YCuO₃ (100) (Pnma, No. 62), 12.4 Å thin film by HSE06 → computed smallest direct gap 1.752 eV
ScIn₂S₄ (C2/m, No. 12) by LDA → electronic DOS in a window of about ±0.4 eV centered on the Fermi energy 0.469 states/eV per atom
Hg₂ZnSe₃ (P3m1, No. 156), chlorine-for-selenium substitution (next to 4 Hg), substituted fraction x = 1/12 by PBEsol (remark: doubtful) → substitution energy E_sub -0.02 eV
Ca₅Se₄Te (001) (I4/m, No. 87), 6.0 Å thin film by HSE06 → surface energy 0.34 J/m^2